{"compound": "α-cristobalite SiO₂(101) with 4.9 Q³ silanols/nm²", "system": "C atom (in C3H9ClSbSeSi; bonded to 3 H and Si; one of 3 alike) of the adsorbed product of the step O-SbCl2* + Se(SiMe3)2 → O-SbCl(Se(SiMe3))* + SiMe3Cl (earlier: SbCl3 binds at O-H and loses Cl as HCl), at a coverage of 0.61/nm²", "method": "r2SCAN ΔSCF on r2SCAN+rVV10 geometries", "remark": "not checked against measurements; the product may have lower forms; less sure, as electrons probably drifted into a level that the hole pulls down", "core-level C 1s binding-energy shift (relative to C bonded to 3 H and Si in gaseous Se(SiMe3)2) [eV]": -0.30, "final-state (screening) part of the C 1s shift (relative to C bonded to 3 H and Si in gaseous Se(SiMe3)2) [eV]": -0.53}
{"compound": "clean MgO(100)", "system": "C atom (in C5H7O2; bonded to O and 2 C; one of 2 alike) of reacted acetylacetone (enol) (split into C5H7O2 (on Mg) and H (on O)), at a coverage of 0.71/nm²", "method": "r2SCAN ΔSCF on r2SCAN+rVV10 geometries", "remark": "not checked against measurements; other products may be lower; less sure, as electrons probably drifted into a level that the hole pulls down", "C 1s CLS relative to the C bonded to O and 2 C in gas-phase acetylacetone (Hacac), with C–O bond 1.25 Å and C–C bonds 1.43 to 1.50 Å [eV]": -1.72, "final-state (screening) part of the C 1s shift (relative to C bonded to O and 2 C in gaseous Hacac, C-O 1.25 Å, C-C 1.43 to 1.50 Å) [eV]": -1.02}